crystal, system, method, remark, "highest temperature of the ALD window, scanned from 50 to 400 °C [°C]"
"thermal ALD of Ir on Ir(211) from Ir(acetylacetonate)(CO)2, followed by H2", "doses: 10 Pa for 2 s then 100 Pa for 10 s, with 5 s purges, acac: acetylacetonate", a mean-field microkinetic model on r2SCAN+rVV10//rev-vdW-DF2 (worse than guessing on published processes), "this model missed its lab check; every site acts as a step edge in the model; the precursor already loosens a ligand as it lands; the model has no sink for the precursor's carbon, so any that stays limits growth; no sign that the precursor is stable", 400
plasma-free ALD of Rh metal on Rh(111) with [RhCl(CO)2]2 and B2H6, "doses: 10 Pa for 2 s then 100 Pa for 10 s, with 5 s purges", a mean-field microkinetic model on optB88-vdW//rev-vdW-DF2 (worse than guessing on published processes), "this model missed its lab check; the model has no sink for the precursor's carbon, so any that stays limits growth; no sign that the precursor is stable; saturation is unsure, as dense layers rebuild the surface", 150